Calculated properties

1. TiMo₂Ir (F4̄3m, no. 216): HSE06 density of states within about 0.2 eV of the Fermi level 0.558 states/eV per atom, mean Fermi velocity 3.950 10⁵ m/s
2. Ca₂Ga₃Ge (Cm, no. 8): r2SCAN-L density of states within about 0.2 eV of the Fermi level 0.353 states/eV per atom